Simulation summary

C DB (C3≡C•, central C on a top-layer Si site) near the SiO$_2$/4H-SiC interface (polar faces, model 4), 0.9 Å into the 4H-SiC from interface 1, the Si face, (0001), of 4H-SiC against SiO2, total charge +1, reaction: C-H → bare C + H in a nearby bond; r²SCAN (remark: one path at one site in one model; the bonds that change differ from those named; the same calculation in HSE06 missed its lab check); energy of the transition state relative to the neutral passivated site alone and a hole at the valence edge of 4H-SiC: 2.41 eV; energy of the final state relative to the neutral passivated site alone and a hole at the valence edge of 4H-SiC: 2.28 eV